{"formula": "HfNb2VC4", "sg": "P4/mmm, #123", "xc": "PBEsol", "lowest zone-centre optic mode frequency (negative when imaginary) [cm⁻¹]": 178.2}
{"formula": "Ti4GaGeN2", "sg": "P-6m2, #187", "xc": "LDA", "density of states within about 0.2 eV of the Fermi energy [states/eV per atom]": 0.454}
{"formula": "PtSeO4", "sg": "I-4, #82", "xc": "TASK", "computed direct band gap [eV]": 2.496}
{"formula": "BaCaBiBr", "sg": "R-3m, #166", "xc": "r2SCAN+D4", "mean atomic volume [Å³ per atom]": 39.4}
{"formula": "RbSnInBr4Cl2", "sg": "C2, #5", "xc": "HSE06", "computed direct band gap [eV]": 3.419}
{"formula": "MgS", "sg": "F-43m, #216", "xc": "LDA", "ΔE (vs. P42/mnm phase) [meV atom⁻¹]": -30.56}
{"formula": "ordered ZnS0.8Te0.2", "sg": "R3m, #160", "case": "at 4.5 GPa", "xc": "GW (G₀W₀@r2SCAN)", "computed Eg [eV]": 1.54}
{"formula": "ordered Cd0.6Mg0.4S0.2Se0.8", "sg": "R3m, #160", "xc": "SevenNet-l3i5 (machine-learned potential)", "ΔEf [eV per atom]": -0.87}
{"formula": "CuSc2O", "sg": "R3m, #160", "case": "-3% (0001) biaxial strain", "xc": "r²SCAN", "remark": "without LO-TO splitting", "highest phonon wavenumber at q = 0 (without LO–TO splitting) [cm⁻¹]": 398}
{"formula": "Pt4Pd6LiCu", "sg": "I4/mmm", "xc": "vdW-DF3-opt1", "ΔEf [eV per atom]": -0.10}
{"formula": "NiO2F2", "sg": "P-1, #2", "case": "under uniaxial strain of -1.2% in the [010] direction", "xc": "rVV10", "remark": "without LO-TO splitting", "highest phonon wavenumber at q = 0 (without LO–TO splitting) [cm⁻¹]": 1184}
{"formula": "Ti2ZnGe", "sg": "I4/mmm, #139", "xc": "HSE06", "elastic modulus C13 [GPa]": 89.30, "elastic modulus C33 [GPa]": 211.3, "elastic modulus C44 [GPa]": 113.9, "Poisson's ratio νH in the Hill approximation": 0.256, "longitudinal acoustic velocity (polycrystalline average) [km/s]": 6.037, "polycrystalline transverse sound velocity [km/s]": 3.457}